Computed values

Formula, System, Method, Remark, Lattice thermal conductivity at 200 K [W/(m K)], Lattice thermal conductivity at 400 K [W/(m K)], Lattice thermal conductivity at 600 K [W/(m K)]
4H-SiC, "Mn in an interstitial position, 4H host, orientation-averaged, 1×10²⁰ defects per cm³ in charge state +1, scattering by free electrons and holes omitted", PBEsol (partly with r2SCAN force constants) + T-matrix and Boltzmann transport, the same calculation in r2SCAN missed its lab check on dopants that give free carriers; the defect's scattering is probably a little low, 354, 154, 104